crystal, symmetry, method, result
tetragonal HfTi2Pt4Sb4, "I-42m, tetragonal", PET-MAD-S 1.6 (machine-learned potential), "frequency of the lowest Γ-point optical mode (negative values denote imaginary frequencies) 68.09 1/cm; lattice thermal conductivity at 300 K, averaged over x, y and z 4.979 W m⁻¹ K⁻¹; basal-plane (⊥ c) lattice thermal conductivity at T = 300 K 5.009 W m⁻¹ K⁻¹; lattice contribution to the c-axis thermal conductivity at 300 K 4.919 W m⁻¹ K⁻¹; average lattice thermal conductivity of the isotopically pure crystal at 300 K 5.002 W m⁻¹ K⁻¹"
Sr2CuGe, Amm2, rev-vdW-DF2, theoretical bandgap energy 0.00 eV